Ag4Cu3 in #107, (100) facet, 4.2 Å thin film
functional: HISS
remark: doubtful: it includes the strain energy of another functional's geometry
surface energy: 1.08 J/m²

NbVO5 in #11, (010) facet, 9.2 Å thin film
functional: PBEsol+U
remark: doubtful: it includes the strain energy of another functional's geometry
surface energy: 0.84 J/m²

Y4InSe3 in #139
functional: DFT (r2SCAN)
lattice constant a: 5.891 Å
lattice constant c: 11.79 Å

ScPdAu4 in #12, (010) facet, 17.3 Å thin film
functional: DFT (PBEsol)
work function: 4.92 eV

AcTlI, neutral iodine monovacancy (V_I) in a sheet, supercell size: 24 atoms, reference: pure elements
functional: r²SCAN+rVV10
remark: doubtful: it includes the strain energy of another functional's geometry
formation energy: 3.89 eV

HfZrAg in #129, neutral zirconium monovacancy (V_Zr), supercell size: 24 atoms, reference: pure elements
functional: DFT (PBEsol)
formation energy: 2.66 eV

Ti12AgZn3 in #123, gold incorporated on the zinc sublattice (Au_Zn) (site 2 of 2), substituted fraction x = 1/6
functional: MS0
remark: doubtful: it includes the strain energy of another functional's geometry
substitution energy: -0.92 eV

CsBaIrH6 in #216, (110) facet, 11.7 Å thin film
functional: DFT (r2SCAN)
ionization energy: 4.16 eV

Fe2Ir3Zn in #123, (110) facet, 3.8 Å thin film
functional: DFT (PBEsol)
work function: 5.19 eV

H2V2O5 in C2/m, (100) surface, 11.9 Å film
functional: GAM
work function: 5.24 eV

NaAuPbTe2 in #2, silver incorporated on the lead sublattice (Ag_Pb), substituted fraction x = 1/6
functional: DFT (r2SCAN)
substitution energy: 1.60 eV

In2AlP3 in #36, (010) facet, 10.5 Å thin film
functional: r²SCAN+SOC
remark: doubtful: it includes the strain energy of another functional's geometry
surface energy: 0.66 J/m²

Pd2CuSn in #123, arsenic incorporated on the tin sublattice (As_Sn), substituted fraction x = 1/8
functional: DFT (r2SCAN)
substitution energy: 0.91 eV

YPt6Ga in #123, neutral gallium antisite on the yttrium site (Ga_Y), supercell size: 32 atoms, reference: pure elements
functional: r²SCAN+SOC
remark: doubtful: it includes the strain energy of another functional's geometry
formation energy: 2.68 eV

Mn4Co3Ni in P4/mmm
functional: DFT (r2SCAN)
density of states within about 0.4 eV of the Fermi level: 0.617 states/eV per atom
spin polarisation near the Fermi level: 68.28 %
largest spin moment on one atom: 3.470 μB

Mg7BeC16 in #71, pair in the middle configuration
functional: HISS
remark: doubtful: it includes the strain energy of another functional's geometry
interaction energy of the pair (negative for attraction): -0.290 eV